Calculated properties

inward diffusion of F at the Si-terminated tetragonal MoSi2(112) surface (the most weakly bound atom of an adsorbed layer of 4.8 F atoms/nm² (4 per cell), with the others left on the surface, from its most stable site on the surface to that up to 2.15 Å deep) was studied in rev-vdW-DF2 + harmonic transition-state theory (remark: not checked against measurements; the highest saddle may be that of a move along the surface; the saddle leads to a state with a displaced host atom), where its log₁₀ rate constant (s⁻¹) at 200 °C equals -37.9, its log₁₀ rate constant (s⁻¹) at 300 °C equals -29.1 and its log₁₀ rate constant (s⁻¹) at 400 °C equals -22.9.
a Pbcn ZrO2 (100) slab in vacuum (6 cation layers) (indices based on a 5.0 × 5.6 × 5.2 Å unit cell, F substituted for 1 O per 29 Å² on each face, 2 F per O removed) was studied in r²SCAN+rVV10 (remark: not checked against measurements; the Pbcn crystal isn't quite a minimum), where its mean effective coordination number CN_eff for cation plane 1 from the top surface and its counterpart from the bottom surface equals 5.3, its mean effective coordination number CN_eff for cation plane 2 from the top surface and its counterpart from the bottom surface equals 5.9 and its mean effective coordination number CN_eff for cation plane 3 from the top surface and its counterpart from the bottom surface equals 5.8.
a Pca2_1 HfO2 (010) slab in vacuum (6 cation layers) (polar axis c, 2×1 cell, bare, doped with 1 La for Hf and 1 interstitial H per 53 Å² cell, dopants in the middle layers) was studied in PBEsol on r²SCAN+rVV10 geometries (remark: not checked against measurements), where its solution energy E_sol referenced to h-La2O3, H2O and m-HfO2 equals -0.382 eV per La.
The Be_Ga–Ca_Ga pair in GaN (total spin moment of 1 μB in the +1 charge state and 0 μB in the 0 charge state) was studied in HISS (remark: the carrier changes its orbital on the way; from an extrapolated curve; such barriers missed their lab check, and real ones can be far lower), where its hole capture barrier Eb (classical, CCD, initial charge state q = 0) equals 0.03 eV.
Within r2SCAN, the B_Al–Y_Al pair in AlN (charge -1, Cs symmetry, local vibrational mode: the 3rd highest of 3, mostly of atoms other than the defect's B, in a phonon gap) is found to have a fractional contribution to the mode's kinetic energy from the larger contributor of 2 nitrogen atoms 1.60 Å from the defect's boron of 0.25, a normalized kinetic energy distribution (KED) weight in the mode for a neighboring N atom 1.52 Å away from the defect's B of 0.17, a normalized kinetic energy distribution (KED) weight in the mode for a neighboring Al atom 2.39 Å away from the defect's B of 0.08, a mode KE fraction on one nearby N of 0.07, a fractional contribution of the defect's boron atom to the kinetic energy of the mode of 0.06 and a KE(N)/KE(mode) for N at 1.60 Å from defect B (lower ratio of 2 such atoms) of 0.03.
Within ωB97X-D3(BJ), gaseous W(NH2)4Cl2 is found to have a molecular dipole moment of 6.18 D.
the reaction Si2H6* → SiH3SiH2* + H* on Ru/Si-terminated CsCl-type RuSi(110) precovered with 7.2 Cl per nm² (0.97 nm² cell) was studied in rev-vdW-DF2 (remark: not checked against measurements; the surface itself rearranges; the layer rearranges into a higher form than its reference, and a lower one may exist; an adsorbate has partly split), where its reaction energy E_rxn, non-interacting separate adsorbates equals 0.42 eV.
Within r²SCAN+rVV10//rev-vdW-DF2, a CoCl adsorbate on Si-terminated CoSi2(111) bearing 10.8 H atoms nm⁻² (cell cross-section 1.12 nm^2) (remark: the same calculation in rev-vdW-DF2 missed its lab check on clean surfaces) is found to have an E_f [reference phases: Co(s), HCl(g), H2(g)] of -1.08 eV and a weakening of adsorption relative to the clean surface (positive if weaker) of -0.03 eV.
Within RPBE on rescaled r²SCAN geometries, a suspended (001)-oriented film, 0.4 nm in thickness, of Pt2Si (I4/mmm, No. 139) (3 atomic layers, Si-terminated on both sides, T = 300 K, transport along [110]) (remark: not checked against measurements) is found to have a G_ball/W (ΔEF = -0.2 eV) of 1.35 G₀/nm, a G_ball/W (ΔEF = -0.1 eV) of 1.44 G₀/nm, a G_ball/W (ΔEF = +0.1 eV) of 1.58 G₀/nm and a G_ball/W (ΔEF = +0.2 eV) of 1.63 G₀/nm.
Within r²SCAN+rVV10, the etch reaction NiCl2(s) + 2 NH3(g) → Ni(NH2)2(g) + 2 HCl(g) of bulk NiCl2 crystal (R-3m) (remark: another spin state is close in energy) is found to have a ΔE_overall per atom removed of 4.72 eV.
Within HSE06, C on Si's site next to Te on Si's site in diamond cubic Si (Fd-3m) (in its lowest form at each charge) is found to have a hydrostatic strain-induced shift in formation energy for charge state q = +1 at ΔV/V = -1.5%, with EF at the valence band maximum of -57 meV, a hydrostatic strain-induced shift in formation energy for charge state q = +1 at ΔV/V = +1.5%, with EF at the valence band maximum of 52 meV, a ΔEf at -2% biaxial strain in the (001) plane, lowest-energy defect orientation, q = +1, EF = E_VBM of -23 meV, a ΔEf at +2% biaxial strain in the (001) plane, lowest-energy defect orientation, q = +1, EF = E_VBM of 235 meV, a formation enthalpy change of the defect in charge state +1 with uniaxial loading along [110] to -1% strain, preferred orientation, Fermi energy at the valence-band edge of -5 meV and a formation enthalpy change of the defect in charge state +1 with uniaxial loading along [110] to +1% strain, preferred orientation, Fermi energy at the valence-band edge of 0 meV.
The band of the bend of CH bonded to two C and Hf (mixed with the C-C stretch of CH bonded to two C and Hf; the 4th highest in wavenumber of 6 such; 4 modes per cell) at the reacting site before the step O-Hf(C5H5)2Cl* + H2O → O-Hf(C5H5)2(OH)* + HCl (earlier: HfCp2Cl2 binds at O-H and loses Cl as HCl) on α-cristobalite SiO2(101) with a single-silanol density of 4.9 nm⁻² (supercell cross-section 1.6 nm²) was studied in r²SCAN+rVV10 (remark: such values missed their lab check in r2SCAN+rVV10), where its intensity-weighted mean harmonic frequency equals 1038 cm-1 and its ω_harm (D in place of H) equals 789 cm-1.
the gas-phase ligand exchange Sc(acac)3 + AlH3 → ScH(acac)2 + AlH2(acac) (acac: acetylacetonate) was studied in ωB97M-V on a saddle from the learned potential OrbMol-v2 (remark: not checked against measurements; DFT didn't confirm this saddle), where its singlet TS electronic energy with respect to the isolated reactants equals -32.1 kJ mol⁻¹.
Adsorbed atomic N on the (111) surface of Rh (Fm-3m) (unreconstructed, with the B step (close-packed, with a triangular microfacet), on the vicinal (332) surface with terraces 12.3 Å wide, one N per 8.0 Å of step, with N at the step, in an fcc hollow, bonded to 2 Rh of the terrace and 1 Rh of the step's foot) was studied in PBEsol (remark: not checked against measurements; on a coarse k-mesh; may be a saddle), where its energy above the most favorable binding site at the step equals 0.46 eV.
Within transition-state theory on HSE06-D3(BJ)//r²SCAN+rVV10, the reaction NH2N(CH3)2(g) → NH2* + N(CH3)2* (dissociative adsorption; NH2 goes to the As atom and N(CH3)2 to the Ga atom) at two bonded surface atoms (bare Ga and bare As) on clean GaAs (110) (periodic surface cell, 1.35 nm²) (remark: r2SCAN+rVV10 missed its lab check on barriers; a spin crossing wasn't calculated) is found to have a log10(rate/s⁻¹) per free site from the gas at 1 Torr, 400 °C of -2.5, a log10(rate/s⁻¹) per free site from the gas at 1 Torr, 550 °C of -1.8, a log10(rate/s⁻¹) per free site from the gas at 1 Torr, 700 °C of -1.3, a lg(k/s⁻¹), adsorbed state → TS, at 400 °C of -0.6, a lg(k/s⁻¹), adsorbed state → TS, at 550 °C of 2.0 and a lg(k/s⁻¹), adsorbed state → TS, at 700 °C of 3.8.
the reaction Co(acac)2(g) + CH3CH2OH(g) → Co(s) + CH3CHO(g) + 4 C2H4(g) + 2 CO2(g) (acac: acetylacetonate) was studied in r²SCAN+rVV10//rev-vdW-DF2 (remark: this method missed its lab check, putting depositions too far uphill), where its electronic contribution to the reaction energy equals 3.77 eV, its reaction Gibbs energy at 200 °C with all gaseous species at partial pressures of 1 bar equals -0.40 eV, its reaction Gibbs energy at 300 °C with all gaseous species at partial pressures of 1 bar equals -1.17 eV and its reaction Gibbs energy at 400 °C with all gaseous species at partial pressures of 1 bar equals -1.94 eV.
a shorted capacitor of tetragonal (P42/nmc) Hf0.5Zr0.5O2 (100) between O-ended RuO2(100) electrodes (8 cation planes thick, ordered alloy, clamped to the polar phase's lattice, pseudocubic indices, fourfold axis in the plane along the polar phase's long axis, rutile RuO2 strained to fit the film, abrupt single-domain model, at the wider of its two interfaces) was studied in r²SCAN+rVV10 (remark: not checked against measurements; an electrode reconstructed; the film reconstructed here), where its surface density of contacts between the film's Hf and the electrode's O equals 5.0 per nm², its minimum distance between Hf in the film and O in the electrode equals 2.09 Å, its interatomic distance averaged over Hf(film)···O(electrode) contacts equals 2.18 Å, its surface density of contacts between the film's Hf and the electrode's Ru equals 8.8 per nm², its minimum distance between Hf in the film and Ru in the electrode equals 2.87 Å and its interatomic distance averaged over Hf(film)···Ru(electrode) contacts equals 3.42 Å.
the reaction Ru(CH2CHCHCH2)(CO)3* → Ru(CO)3* + CH2CHCHCH2* on Ru(0001) precovered with 10.1 H per nm² (1.59 nm² cell) was studied in r²SCAN+rVV10//rev-vdW-DF2 (remark: the same calculation in rev-vdW-DF2 missed its lab check on clean surfaces' barriers; a ligand is bound by another atom than usual; the barrier may be too high, as the path starts above the reactants' lowest state; the search may have missed a lower arrangement of the layer; no saddle was found on the path), where its energy of the highest point on the proposed path relative to the adsorbed reactant equals 0.98 eV.
Within HSE06 ΔSCF on r²SCAN+rVV10 geometries, a C atom (in C8H20N2OTa; bonded to N and 3 C) of the adsorbed product of the step O-Ta(NtBu)(NEt2)2* + H2O → O-Ta(NtBu)(NEt2)(OH)* + HNEt2 (earlier: Ta(NtBu)(NEt2)3 binds at O-H and loses NEt2 as HNEt2) on amorphous InGaZnO4 surface with OH at an areal density of 6.9 nm⁻² (adsorbed at a surface density of 0.86 × 10¹⁴ per cm²) (remark: its lab check passed, but had no case like this; one small patch, and a learned potential made the glass; the surface is metastable, as it has a lower form; the product may have lower forms) is found to have a C 1s binding energy (referenced to the vacuum level of the adsorbate-free surface, calibrated to one measured line) of 290.12 eV.
the protonolysis reaction BBr3(g) + CH3SH(g) → BBr2SCH3(g) + HBr(g) was studied in ωB97X-D3(BJ), where its entropy change of the reaction at 298 K and 1 bar equals -11.6 J/(mol K) and its ΔZPVE from reactants to products equals -2.9 kJ mol⁻¹.
Pt on Ti's site in cubic SrTiO3 (Pm-3m) was studied in r2SCAN (remark: this charge state isn't settled), where its nearest-neighbour Pt–O distance, charge state +4 equals 1.92 Å, its magnitude of the Pt displacement from its lattice site for defect charge +4 equals 0.02 Å, its nearest-neighbour Pt–O distance, charge state 0 equals 1.98 Å, its magnitude of the Pt displacement from its lattice site for defect charge 0 equals 0.01 Å, its nearest-neighbour Pt–O distance, charge state -2 equals 2.02 Å and its magnitude of the Pt displacement from its lattice site for defect charge -2 equals 0.00 Å.
the first transition state in the aqueous cleavage of the Si-Si bond of Si(OH)-Si at a corner of a ten-atom cage cut from silicon and capped with H, as on a (111) face (a cluster model of silicon) by HF with H3O⁺ (3 further explicit waters, etchant at 1 mol/L, its parts already together, associative path; at this point: Si-F forms and H transfer) was studied in B3LYP-D4/C-PCM, where its Si–Si_LG distance (LG: leaving group) equals 2.344 Å, its imag. freq. (abs. value) equals 158 cm-1, its bond-forming Si–F distance equals 2.187 Å and its forming bond–leaving group bond angle equals 83 deg.
Within G0W0@ωB97X-D3(BJ)//ωB97X-D3(BJ), gaseous Al2Cl6 (name: aluminium trichloride dimer) (remark: not checked against measurements) is found to have an electron binding energy of occupied level 8, numbered downward from the highest with degenerate levels taken together of 16.9 eV, an electron binding energy of occupied level 9, numbered downward from the highest with degenerate levels taken together of 25.3 eV, an electron binding energy of occupied level 10, numbered downward from the highest with degenerate levels taken together of 26.7 eV and an electron binding energy of occupied level 11, numbered downward from the highest with degenerate levels taken together of 27.4 eV.
interstitial hydrogen in amorphous indium antimony oxide (In:Sb = 5:1) (mean value over the sites) was studied in HSE06 (remark: a learned potential made the glass; not checked against measurements), where its lowest one-hop O–O proton transfer barrier, q = +1 equals 0.69 eV.